We ran r2SCAN-D4/SMD//B3LYP-D4 on Si–Ge bond cleavage in SiH2(GeH3)-GeH3 (a cluster model of SiGe) by HF2⁻ in aqueous solution (2 additional explicit H₂O, etchant at 1 mol L⁻¹, associative reaction path) (remark: this method missed its lab check) and found that its Gibbs energy change ΔG for forming the prereaction complex from the separated reactants at 25 °C is 27.7 kJ/mol, its Gibbs free energy of the first transition state (Si-F bond formation) relative to the separated reactants at 25 °C is 58.1 kJ/mol, its ΔG(INT1, adduct) at 25 °C relative to separated reactants is 56.0 kJ/mol, its second-intermediate free energy referenced to the free reactants (bond broken, entering group bonded to the centre, 25 °C) is 79.8 kJ/mol, its free-energy change from the separated reactants to the third transition state at 25 °C (formation of the Si-F bond and transfer of 2 H) is 81.6 kJ/mol and its relative free energy of the product complex (PC) at 25 °C, with the sum of the isolated reactants set to zero is -42.2 kJ/mol.

We ran ωB97M-V/C-PCM//B3LYP-D4 on wet-etch cleavage of the Si-O bond of Si(CH2NH2)(OH)2-OSiH3 by HF2⁻ in water (cluster stand-in for a low-k film or silane monolayer) (3 additional explicit H₂O, etchant at 1 mol L⁻¹, associative reaction path) (remark: this method missed its lab check) and found that its Gibbs energy change ΔG for forming the prereaction complex from the separated reactants at 25 °C is -12.5 kJ/mol, its Gibbs free energy of the first transition state (Si-F bond formation) relative to the separated reactants at 25 °C is 10.0 kJ/mol, its Gibbs energy of the addition intermediate at 25 °C measured from the isolated reactants is -8.5 kJ/mol, its Gibbs free energy of TS2 (Si–O bond cleavage) relative to the separated reactants at 25 °C is 30.7 kJ/mol and its relative free energy of the product complex (PC) at 25 °C, with the sum of the isolated reactants set to zero is 5.6 kJ/mol.

We ran r2SCAN-D4/SMD//B3LYP-D4 on the H3PO4-assisted Ge-Si hydrolysis step in aqueous etching of SiGe (modeled by the Ge(OH)3-SiH3 cluster) (3 extra explicit H2O, [etchant] = 1 M, direct route, no adduct) (remark: this method missed its lab check) and found that its Gibbs energy change ΔG for forming the prereaction complex from the separated reactants at 25 °C is 10.2 kJ/mol, its Gibbs free energy of the transition state (Ge–O formation, Ge–Si cleavage, 3 H transfers) relative to the separated reactants at 25 °C is 170.1 kJ/mol and its relative free energy of the product complex (PC) at 25 °C, with the sum of the isolated reactants set to zero is -5.8 kJ/mol.

We ran r2SCAN-D4/SMD//B3LYP-D4 on Si–N bond cleavage by aqueous H2F3⁻ in the silicon nitride cluster model Si(NHSiH3)(OH)2-NHSiH3 (3 additional explicit H₂O, etchant at 1 mol L⁻¹, associative reaction path) (remark: this method missed its lab check) and found that its Gibbs energy change ΔG for forming the prereaction complex from the separated reactants at 25 °C is 1.4 kJ/mol, its activation free energy ΔG‡ from the isolated reactants to TS1 at 25 °C (H transfer with formation of the Si-F bond) is 42.8 kJ/mol, its Gibbs energy of the addition intermediate at 25 °C measured from the isolated reactants is -14.8 kJ/mol, its Gibbs free energy of TS2 (Si–N bond cleavage) relative to the separated reactants at 25 °C is -7.4 kJ/mol and its relative free energy of the product complex (PC) at 25 °C, with the sum of the isolated reactants set to zero is -58.0 kJ/mol.

We ran ωB97M-V/C-PCM//B3LYP-D4 on the Ge–Ge bond-breaking reaction of N(CH3)4⁺/OH⁻ with Ge(OH)3-GeH3, a cluster model for germanium, in water (reactants plus 3 explicit H2O, preformed etchant complex conc. 1 M, associative mechanism) (remark: this method missed its lab check) and found that its Gibbs energy change ΔG for forming the prereaction complex from the separated reactants at 25 °C is -8.6 kJ/mol, its Gibbs free energy of the first transition state (Ge-O bond formation) relative to the separated reactants at 25 °C is 16.2 kJ/mol, its ΔG(INT1, adduct) at 25 °C relative to separated reactants is -8.0 kJ/mol, its ΔG‡ of TS2 (Ge–Ge scission, 25 °C) measured from the separated reactants is 31.0 kJ/mol, its second-intermediate free energy referenced to the free reactants (bond broken, entering group bonded to the centre, 25 °C) is 29.0 kJ/mol and its free energy of the third activated complex (H transfer) relative to the sum of the individual reactant free energies at 25 °C is 49.9 kJ/mol.

We ran LC-ωPBE-D3(BJ)/SMD//B3LYP-D4 on Ge–O scission by OH⁻(aq) in the Ge(OH)3-OSiH3 cluster representing the oxide of SiGe (6 additional explicit H₂O, etchant at 1 mol L⁻¹, associative reaction path) (remark: this method missed its lab check) and found that its Gibbs energy change ΔG for forming the prereaction complex from the separated reactants at 25 °C is -13.4 kJ/mol, its Gibbs free energy of the first transition state (Ge-O bond formation) relative to the separated reactants at 25 °C is 18.1 kJ/mol, its ΔG(INT1, adduct) at 25 °C relative to separated reactants is 14.8 kJ/mol, its Gibbs free energy of the second intermediate (adduct) relative to the separated reactants at 25 °C is -20.9 kJ/mol, its free energy at 25 °C of the third activated complex (cleavage of the Ge-O bond) with the separated reactants taken as zero is 9.7 kJ/mol and its relative free energy of the product complex (PC) at 25 °C, with the sum of the isolated reactants set to zero is -13.3 kJ/mol.

We ran r2SCAN-D4/SMD//B3LYP-D4 on the F⁻-containing aqueous H2O2 oxidation of the Si-C bond of Si(OH)F2-CH3 (cluster model of a low-k dielectric organosilicate) (1 mol dm⁻³ preassociated etchant, 3 further water molecules treated explicitly, oxidation in more than one elementary step) (remark: this method missed its lab check) and found that its Gibbs energy change ΔG for forming the prereaction complex from the separated reactants at 25 °C is 5.0 kJ/mol, its activation free energy ΔG‡ from the isolated reactants to TS1 at 25 °C (H transfer with formation of the Si-O bond) is 32.4 kJ/mol, its Gibbs energy of the addition intermediate at 25 °C measured from the isolated reactants is 26.3 kJ/mol, its free energy of the second transition state with respect to the isolated reactants, C–O bond making, Si–C bond breaking, O–O bond breaking and H transfer, 25 °C is 69.4 kJ/mol and its relative free energy of the product complex (PC) at 25 °C, with the sum of the isolated reactants set to zero is -332.4 kJ/mol.

When the cleavage of the Zr–O bond of the zirconium silicate cluster model ZrF3-OSi(OH)3 by OH⁻ in water (microsolvated by 3 additional H2O, c(etchant) = 1 mol/L, bond hydrolysis) is calculated with LC-ωPBE-D3(BJ)/SMD//B3LYP-D4 (remark: this method missed its lab check; includes the metal's uptake of water; the metal may hold too few waters; forms with a further bridge, which can be much lower, were left out), the Gibbs energy change ΔG for forming the prereaction complex from the separated reactants at 25 °C is -117.4 kJ/mol, the Gibbs energy of the activated complex for zirconium–oxygen bond rupture minus that of the isolated reactants at 25 °C is -73.0 kJ/mol and the relative free energy of the product complex (PC) at 25 °C, with the sum of the isolated reactants set to zero is -96.6 kJ/mol.

We ran LC-ωPBE-D3(BJ)/SMD//B3LYP-D4 on the SiH2(OH)-H + H2O2 reaction (Si–H oxidation, aqueous) (reactants plus 3 explicit H2O, etchant conc. 1 M, multistep oxidative route) (remark: this method missed its lab check) and found that its Gibbs energy change ΔG for forming the prereaction complex from the separated reactants at 25 °C is 24.4 kJ/mol, its Gibbs energy of the addition intermediate at 25 °C measured from the isolated reactants is 75.2 kJ/mol, its G(TS2) − G(separated reactants) for H–O bond making, Si–H and O–O bond breaking and H transfer at 25 °C is 127.3 kJ/mol and its relative free energy of the product complex (PC) at 25 °C, with the sum of the isolated reactants set to zero is -426.1 kJ/mol.

We ran ωB97M-V/SMD//B3LYP-D4 on HF-assisted aqueous peroxyacetic acid oxidation of Si-H in the Si(SiH3)2(OH)-H model cluster of silicon (1 mol dm⁻³ preassociated etchant, 3 further water molecules treated explicitly, oxidation in more than one elementary step) (remark: this method missed its lab check) and found that its Gibbs energy change ΔG for forming the prereaction complex from the separated reactants at 25 °C is 15.2 kJ/mol, its ΔG(INT1, adduct) at 25 °C relative to separated reactants is 57.9 kJ/mol, its TS2 free energy vs. free reactants (4 H transfers, 25 °C) is 62.2 kJ/mol, its Gibbs free energy of the second intermediate (adduct) relative to the separated reactants at 25 °C is 35.2 kJ/mol, its Gibbs energy of the third transition state relative to the separated reactants (H-O forms, Si-H breaks, O-O breaks and 3 H transfers, 25 °C) is 107.7 kJ/mol and its relative free energy of the product complex (PC) at 25 °C, with the sum of the isolated reactants set to zero is -436.5 kJ/mol.

We ran r2SCAN-D4/SMD//B3LYP-D4 on Ge-O bond breaking by H2O in the water-solvated Ge(OH)3-OGe(OH)3 cluster model of GeO2 (no additional explicit waters, 1 M etchant, direct pathway without adduct formation) (remark: this method missed its lab check) and found that its Gibbs energy change ΔG for forming the prereaction complex from the separated reactants at 25 °C is 2.5 kJ/mol, its ΔG_TS (relative to separated reactants, Ge-O formation, Ge-O cleavage, H transfer, T = 25 °C) is 91.4 kJ/mol and its relative free energy of the product complex (PC) at 25 °C, with the sum of the isolated reactants set to zero is 9.8 kJ/mol.

We ran r2SCAN-D4/SMD//B3LYP-D4 on the oxidation of the Si-Si bond in the silicon cluster model SiF3-SiH3 by aqueous H2O2/HCl (1 mol dm⁻³ preassociated etchant, 3 further water molecules treated explicitly, oxidation in more than one elementary step) (remark: this method missed its lab check) and found that its Gibbs energy change ΔG for forming the prereaction complex from the separated reactants at 25 °C is 22.6 kJ/mol, its Gibbs energy of the addition intermediate at 25 °C measured from the isolated reactants is 36.9 kJ/mol, its ΔG_rel(TS2) vs. separated reactants, 2 Si-O bonds made, Si-Si and O-O broken, 25 °C is 29.0 kJ/mol and its relative free energy of the product complex (PC) at 25 °C, with the sum of the isolated reactants set to zero is -512.8 kJ/mol.

When the H3PO4-assisted Ge-Si hydrolysis step in aqueous etching of SiGe (modeled by the Ge(SiH3)2(OH)-SiH3 cluster) (3 extra explicit H2O, [etchant] = 1 M, direct route, no adduct) is calculated with PBE0-D3(BJ)/SMD//B3LYP-D4 (remark: this method missed its lab check), the Gibbs energy change ΔG for forming the prereaction complex from the separated reactants at 25 °C is 13.5 kJ/mol, the Gibbs free energy of the transition state (Ge–O formation, Ge–Si cleavage, 2 H transfers) relative to the separated reactants at 25 °C is 162.8 kJ/mol and the relative free energy of the product complex (PC) at 25 °C, with the sum of the isolated reactants set to zero is 16.7 kJ/mol.

We ran ωB97M-V/C-PCM//B3LYP-D4 on HF-mediated Hf–O bond scission in the HfO2 model cluster HfF3-OHf(OH)3 in water (3 extra explicit H2O, [etchant] = 1 M, incoming ligand coordinates to the metal first) (remark: this method missed its lab check; includes the metal's uptake of water; the metal may hold too few waters; forms with a further bridge, which can be much lower, were left out) and found that its Gibbs energy change ΔG for forming the prereaction complex from the separated reactants at 25 °C is -147.8 kJ/mol, its activation free energy ΔG‡ from the isolated reactants to TS1 at 25 °C (H transfer with formation of the Hf-F bond) is -116.1 kJ/mol, its ΔG of the intermediate vs. separated reactants (bond intact, new ligand other than H2O on the metal, 25 °C) is -218.3 kJ/mol, its Gibbs free energy of TS2 (Hf–O bond cleavage) relative to the separated reactants at 25 °C is -145.3 kJ/mol and its relative free energy of the product complex (PC) at 25 °C, with the sum of the isolated reactants set to zero is -171.3 kJ/mol.

When the cleavage by H3PO4 of the Si–N bond of Si(SiH3)3–NHSiH3, a silicon-rich silicon nitride cluster, in aqueous medium (3 extra explicit H2O, [etchant] = 1 M, direct route, no adduct) is calculated with r2SCAN-D4/SMD//B3LYP-D4 (remark: this method missed its lab check), the Gibbs energy change ΔG for forming the prereaction complex from the separated reactants at 25 °C is 24.9 kJ/mol and the relative free energy of the product complex (PC) at 25 °C, with the sum of the isolated reactants set to zero is -29.1 kJ/mol.

When the Si–F bond-breaking reaction in the aqueous acid hydrolysis of Si(OH)3-F by H3O⁺ (2 additional explicit H₂O, etchant at 1 mol L⁻¹, associative reaction path) is calculated with LC-ωPBE-D3(BJ)/SMD//B3LYP-D4 (remark: this method missed its lab check; probably too high, as the hydronium must stay beside the bond), the Gibbs energy change ΔG for forming the prereaction complex from the separated reactants at 25 °C is 23.7 kJ/mol, the Gibbs free energy of the first transition state (Si-O bond formation) relative to the separated reactants at 25 °C is 59.2 kJ/mol, the Gibbs energy of the addition intermediate at 25 °C measured from the isolated reactants is 56.3 kJ/mol, the Gibbs free energy of TS2 (Si–F bond cleavage with 2 H transfers) relative to the separated reactants at 25 °C is 87.7 kJ/mol and the relative free energy of the product complex (PC) at 25 °C, with the sum of the isolated reactants set to zero is 59.4 kJ/mol.